Simulation summary

Crystal, Symmetry, Case, Functional, Result
Sc2Si9C9O4, P3m1, -, HSE, computed E_gap 1.54 eV
CaCd2ZnS4, Pc, -, r²SCAN, crystal density 3.80 g/cm^3; energy relative to the most stable decomposition products 95 meV atom⁻¹; cohesion energy 3.35 eV per atom
Y2Pt5Ga4, #164, temperature: 1200, "PET-MAD corrected by r²SCAN, by classical dynamics at 300 K", linear expansion coefficient α at 300 K from MD with a DFT-corrected force field 11.7 ×10⁻⁶ K⁻¹
NaLaTi2O6, C2/m, (021) surface, r²SCAN, surface energy σ 1.05 J/m²